Simulation summary

formula; space group; system; theory; result
Th2N2Se; P-3m1; under uniaxial strain of +1% in the [1-100] direction; GGA-PBEsol; "lowest zone-centre optic mode frequency (negative when imaginary) 99.16 cm-1; average ε_∞ 8.327; directionally averaged long-wavelength refractive index 2.886"
RhGe2; I4/mcm; -; GGA-PBEsol; lowest zone-centre optic mode frequency (negative when imaginary) 99.12 cm-1
Ge3TeSe8; R-3m; -; rVV10; lowest zone-centre optic mode frequency (negative when imaginary) 49.08 cm-1
ordered Cs0.5Rb0.5AgBr0.5Cl1.5; Cm; -; HSE; lowest zone-centre optic mode frequency (negative when imaginary) 30.12 cm-1
Se; Cmme; -; BEEF-vdW; lowest zone-centre optic mode frequency (negative when imaginary) 28.34 cm-1
V2LaSi2C; P4/mmm; -; GGA-PBEsol; "lowest zone-centre optic mode frequency (negative when imaginary) 160.3 cm-1; ρ_ab (phonon-limited, 300 K) 27.03 μΩ·cm; 300 K lattice-scattering resistivity along c 52.52 μΩ·cm; dimensionless electron–phonon coupling λ_el-ph 0.263; electronic mean free path ℓ at room temperature 6.202 nm"
Hf2S2SeTe; P3m1; -; r2SCAN+D3(BJ); lowest zone-centre optic mode frequency (negative when imaginary) 20.88 cm-1
ordered In0.2Ga0.2Al0.6As; R3m; -; GGA-PBEsol; "lowest zone-centre optic mode frequency (negative when imaginary) 38.60 cm-1; lattice thermal conductivity at room temperature, averaged over x, y and z 18.71 W/mK; lattice thermal conductivity κ_⊥ (normal to c) at room temperature 22.89 W/mK; mean phonon thermal conductivity κ_ph at room temperature, excluding phonon-isotope scattering 18.78 W/mK"
Co3Si; P6_3/mmc; under uniaxial strain of -1.2% in the [0001] direction; GFN1-xTB (tight binding); lowest zone-centre optic mode frequency (negative when imaginary) 96.64 cm-1
AlCuIr2; P4mm; -; PET-MAD-S 1.6 (machine-learned potential); lowest zone-centre optic mode frequency (negative when imaginary) 98.91 cm-1
ordered Mg0.2Cd0.2Zn0.6S; R3m; (0001)-plane biaxial strain: +1%; GGA-PBEsol; "lowest zone-centre optic mode frequency (negative when imaginary) 34.28 cm-1; average ε_∞ 5.713; directionally averaged long-wavelength refractive index 2.390; optical anisotropy Δn (n_e − n_o) -0.032"
CuZrGe; P6_3/mmc; -; GGA-PBEsol; lowest zone-centre optic mode frequency (negative when imaginary) 74.02 cm-1
KAu2PSe4; I222; at 6 GPa; r²SCAN; lowest zone-centre optic mode frequency (negative when imaginary) -33.02 cm-1
Cs2LiInF6; P-3m1; +0.75% shear strain between [11-20] and [0001]; HSE; lowest zone-centre optic mode frequency (negative when imaginary) 38.90 cm-1
Zn2MgF6; P-31m; under 4 GPa pressure; r²SCAN; "lowest zone-centre optic mode frequency (negative when imaginary) 71.48 cm-1; average ε_∞ 2.274; directionally averaged long-wavelength refractive index 1.508; optical anisotropy Δn (n_e − n_o) -0.041"
Sn2AgNi2Pd; Cmmm; (100)-plane biaxial strain: +2.4%, cell clamped out of plane; r²SCAN; lowest zone-centre optic mode frequency (negative when imaginary) 37.10 cm-1